r²SCAN gives RbMgBO3 (P2_13, no. 198) an energy above hull of 0.0 meV/atom, a cohesive energy of 5.48 eV/atom and a density of 3.36 g/cm³.
r²SCAN gives Sr2Ag2TeSeF2 (P4mm, no. 99) a largest shear thickness coupling k2 of 0.0 %, a largest clamped film e31f of 0.05 C/m² and a largest harvesting figure of 0.02 GPa.